First-principles data

Crystal & Symmetry & Case & Method & Remark & Common logarithm of the diffusion constant in m² s⁻¹ at 100 °C & Common logarithm of the diffusion constant in m² s⁻¹ at 400 °C & Common logarithm of the diffusion constant in m² s⁻¹ at 800 °C & Arrhenius activation energy Ea of diffusion at 400 °C [eV] & log₁₀ of the diffusivity prefactor in m²/s at 400 °C \\
\hline
WC & P-6m2, no. 187 & interstitial Ar (Ar_i) diffusion, Ar sits on an C site and kicks that C out at equilibrium, in the fastest direction, diffusion close to isotropic & RPBE + harmonic transition-state theory on rescaled r2SCAN geometries and vibrations & not checked against measurements; the small cell strains the interstitial, raising its energy; the small cell strains the saddle, raising its energy; most of the impurity would be trapped at vacancies, so a measured diffusivity would be lower & -43.9 & -27.3 & -19.7 & 2.74 & -6.8 \\
Ti5Si3 & P63/mcm & He migration by the interstitial mechanism, in the slowest direction, within the (001) plane & PBEsol + harmonic transition-state theory on rescaled r2SCAN geometries and vibrations & not checked against measurements & -37.6 & -23.2 & -16.5 & 2.40 & -5.2 \\